Computed values

rhombohedral CsLaO2 (space group R-3m, No. 166)
functional: r2SCAN
mean atomic volume: 21.2 A^3/atom

tetragonal CaSb4TeY4 (space group P4/nmm, No. 129)
functional: r2SCAN
mean atomic volume: 30.4 A^3/atom